Within r²SCAN+rVV10, the etch step (*O)SiF3 + ClF3(g) → *OClF2 + SiF4(g) (ClF3 breaking the last Si-O back bond; once the site has reacted with 2 HF) on amorphous SiO2 with 4.1 × 10¹⁴ F atoms/cm² (Si site with initial Si-F bond lengths of 1.56, 1.57 and 1.57 Å and Si-O of 1.60 Å, cleavage of the 1.60 Å bond, 1.45 nm² surface cell) (remark: one patch of a glass that a learned potential made; one site of one small amorphous model; the surface is metastable, as it has a lower form; charges from the smooth valence density) is found to have a Bader charge on the reacting O in the TS of -1.38 e, a Bader charge on the reacting Si in the TS of 3.30 e, a Bader charge on the reacting Cl in the TS of 1.29 e and a Bader charge on the reacting F in the TS of -0.77 e.